First-principles data

Q: What does r²SCAN+rVV10 give for the reaction Si-N + HF → Si-F + H-N of one molecule with one Si-N bond in a-SiN:H with 20 at.% H (Si44N62H26 model) (at one 1.86 Å bond picked for a low product, with the attacked Si bonded to 4 N, and the leaving N to 3 Si at angles of 120° and 128° to the bond, at the transition state) (remark: the glass is a bond-switching model)?
A: The imaginary vibrational frequency with the remaining glass atoms frozen is 147 cm⁻¹, the distance between the attacked Si and the leaving N is 2.06 Å, the distance from the molecule-derived F to the attacked Si site is 2.38 Å, the F–H distance (F from the molecule, H the transferred atom) is 1.29 Å and the separation between the departing nitrogen and the hydrogen being transferred is 1.15 Å.

Task: estimate the DD-PBE0 result for the F_O defect in a-In-Ga-Zn-O with a cation ratio of In:Ga:Zn = 3:2:1 (O site, first coordination shell in the undefected structure: 3 In at 2.08, 2.13, 2.27 Å) (remark: a learned potential made the glass; not checked against measurements; one site in one model).
Answer: reaction energy for filling the oxygen vacancy with ½F2 (charge state 0 → +1, Fermi level at the CBM, negative if favorable) -3.88 eV and reaction energy for filling the oxygen vacancy with ½F2 (charge state +2 → +1, Fermi level at the CBM, negative if favorable) -5.18 eV

Q: What does r²SCAN+rVV10 give for HfCl4 adsorbed on a full inhibitor layer of HCOOH (bound by HCOOH → CHO2* + ½ H2; 7.6 per nm²), less one molecule per cell, on Ru(0001) (clean surface) (supercell area of 1.57 nm²) (remark: the inhibitors move aside, over an unknown barrier)?
A: The shortest distance from the molecule's Cl to the surface's Ru is 2.40 Å, the nearest-neighbor distance from the molecule's Hf to inhibitor O is 2.24 Å, the z(Hf, precursor) − z(top heavy atom, undisturbed layer) is 1.1 Å and the adsorbate net charge from Bader analysis is 0.04 e.

Q: What does harmonic transition-state theory on rev-vdW-DF2 give for the Langmuir–Hinshelwood step MoO2Br2* + BH2* → MoO2Br* + BH2Br* on Mo(110) (remark: this method missed its lab check on barriers)?
A: The log₁₀(k_1/s⁻¹), forward step, per site with θ = 1 for each adsorbed reactant, T = 200 °C is 1.4, the log₁₀(k_1/s⁻¹), forward step, per site with θ = 1 for each adsorbed reactant, T = 300 °C is 3.4, the log₁₀(k_1/s⁻¹), forward step, per site with θ = 1 for each adsorbed reactant, T = 400 °C is 4.8 and the log10 of the reverse rate constant in s⁻¹ at 300 °C, per site at unit coverages is 11.2.

Task: estimate the r²SCAN-D4//ωB97X-D3(BJ) result for the reactant complex of the gas-phase abstraction Ru(cymene)(tmm) + H → Ru(cyclo[C(CH(CH2)(CH3))CHCHC(CH3)CHCH])(tmm) + H2 (doublet; cymene: p-cymene, tmm: trimethylenemethane) (remark: not checked against measurements).
Answer: H − H(separated reactants) at 298 K -1.9 kJ mol⁻¹

Q: What does LAK ΔSCF on r²SCAN geometries give for amorphous InGaZnO4 (cooled at 270 K/ps) (defect-free) (remark: such values missed their lab check; a learned potential made the glass)?
A: The change in the mean binding-energy difference O 1s less Ga 2p (relative to crystalline β-Ga2O3, mean over 8 quenched samples) is -0.34 eV, the change in the mean binding-energy difference O 1s less Ga 2p (relative to crystalline β-Ga2O3, lowest of 8 quenched samples) is -0.50 eV, the change in the mean binding-energy difference O 1s less Ga 2p (relative to crystalline β-Ga2O3, highest of 8 quenched samples) is -0.22 eV, the sample-to-sample variation (1σ) of the shift in the average O 1s minus Ga 2p binding-energy separation for 8 quenched samples is 0.09 eV, the change in the mean binding-energy difference O 1s less In 3d (relative to crystalline In2O3, mean over 8 quenched samples) is 0.10 eV and the change in the mean binding-energy difference O 1s less In 3d (relative to crystalline In2O3, lowest of 8 quenched samples) is -0.03 eV.

Task: estimate the TASK result for O interstitial near the amorphous HfO2/amorphous InGaZn4O7 interface (distance to interface 1 = 1.2 Å, in a-HfO2, CN(O) = 2 at q = +2, CN(Hf) = 2 and CN(Zn) = 1 at q = -2) (remark: one site in one model; a metastable level in HSE06; the glass itself may hold the carrier; includes a wider rearrangement of the stack; the defect moves or rebonds away from this site; the same calculation in HSE06 missed its lab check).
Answer: E(-1/-2) − E_V, with E_V of amorphous InGaZn4O7 0.87 eV

Q: What does RPBE ΔSCF on r²SCAN+rVV10 geometries give for a C atom (bonded to 3 H and C) of intact adsorbed HNEtMe on bare NiAl(110) (coverage 1.08 per nm²) (remark: not checked against measurements; the hole is probably overscreened in this small cell; a charge-transfer final state, so the main line may lie higher)?
A: The core-level C 1s binding-energy shift (relative to C bonded to 3 H and C in gaseous HNEtMe, after adding the adsorbate-free surface's work function) is 0.04 eV.

Task: estimate the DFT (r2SCAN) result for the Rh_{i} defect in Si (spin-polarized, total moment 1 μB at charge state 0 and 0 μB at charge state -1).
Answer: mass-weighted lattice relaxation ΔQ between the 0 and -1 charge states 3.21 amu^½ Å and maximum displacement of any atom between the q = 0 and q = -1 geometries 0.29 Å

Q: What does HSE06 on r²SCAN+rVV10 geometries give for a free-standing (112) film of 8 cation layers cut from tetragonal (P42/nmc) HfO2 (indexed on a 3.6 × 3.6 × 5.2 Å cell, with 1 × (O added as a peroxide) on each face per 36 Å² cell) (remark: not checked against measurements; the k-mesh can miss a band edge)?
A: The higher of the two faces' vacuum levels minus the valence band edge energy is 7.74 eV, the surface ionization potential on the side where the vacuum level lies lower is 6.60 eV, the electron affinity (EA) at the higher-vacuum-level face is 3.39 eV, the electron affinity relative to the lower of the film's two vacuum levels is 2.26 eV and the theoretical bandgap energy (counting any surface states) is 4.34 eV.

Q: What does PBE0-D3(BJ)/SMD//B3LYP-D4 with no outer waters give for the aqueous equilibrium [Zr(OH)4(H2O)2] + C3H7NO2 ⇌ [Zr(C3H6NO2)(OH)3(H2O)] + 2 H2O (ligand, in any protonation state: L-alaninate) (remark: not checked against measurements, and ωB97M-V/SMD's mean absolute error on binding constants is 8.1 log units)?
A: The logarithmic equilibrium constant log K at 25 °C is 7.0.

Q: What does r²SCAN molecular dynamics give for the recoil ejection of Ge from the surface of clean (100) surface of germanium with buckled dimers in a p(2×2) arrangement (kick along the outward normal to the Ge atom, which has 3 Ge-Ge bonds to the surface and is outermost, 1.28 nm² cell at 0 K) (remark: this method missed its lab check on differences between elements' cohesive energies)?
A: The minimum recoil energy for ejection is 6.54 eV and the ratio of threshold recoil energy to frozen-atom removal energy is 1.27.

Task: estimate the PBEsol + Boltzmann transport with a constant mean free path result for tetragonal Mo5Si3 (cell and coordinates from the r²SCAN meta-GGA) (remark: the same calculation in r2SCAN missed its lab check).
Answer: 1/(e·abs(mean R_H)) at 295 K 2.99 ×10²² cm⁻³ and Hall mobility at 295 K normalized to a 1 nm mean free path 1.33 cm²/Vs

Task: estimate the LAK on r²SCAN geometries result for an O atom (bonded to 2 Ga and 1 Zn at 1.82 to 1.98 Å) in amorphous multicomponent oxide with In, Ga and Zn cations in a mole ratio of 1:3:2 (quenched sample no. 4, free of defects) (remark: such values missed their lab check; a learned potential made the glass).
Answer: NQCC C_Q for ¹⁷O 4.36 MHz

Task: estimate the optB88-vdW//r²SCAN+rVV10 result for the reaction O-H* + Ru(EtCp)2 → O-Ru(EtCp)* + EtCpH (Ru(EtCp)2 = bis(ethylcyclopentadienyl)ruthenium) at a full inhibitor layer of aniline (bound by aniline + OH* → C6H6N* + H2O; 2.3 per nm²) on hydroxylated m-ZrO2(-111) slab carrying 4.5 bridging OH per nm² (supercell area of 1.33 nm²) (remark: not checked against measurements; from a constrained structure, not a true saddle).
Answer: transition-state energy relative to the separated reactants 0.60 eV, activation barrier relative to the adsorbed state 1.81 eV and ΔE_TS, inhibited minus uninhibited surface, each at its best site 0.07 eV

Q: What does LAK on r²SCAN geometries give for a Zn atom (neighbours O at 1.92, 1.93, 1.99 and 2.14 Å; H at 1.88 Å; nearest metal Zn at 2.64 Å; 1.88 Å from the defect) at interstitial H (charge 0; as H on metal; nearest metals Zn at 1.6 Å, Zn at 1.7 Å, Zn at 1.9 Å, Zn at 3.2 Å and Zn at 3.2 Å) in amorphous multicomponent oxide with In, Ga and Zn cations in a mole ratio of 2:1:3 (remark: a learned potential made the glass; the structure isn't a minimum in HSE06; this form is never the stable one in HSE06)?
A: The integrated s spin density within the atom's PAW sphere is -0.004 electrons, the α minus β p-electron population in the atom's PAW sphere is -0.003 electrons and the d-projected spin population within the atomic PAW sphere is 0.030 electrons.